Calculated properties

Task: estimate the PBE result for Hg2AsI(11-20) surface (space group R3m, #160) (6.7 Å thick layer) (remark: doubtful: it includes the strain energy of another functional's geometry).
Answer: surface energy 0.03 J/m2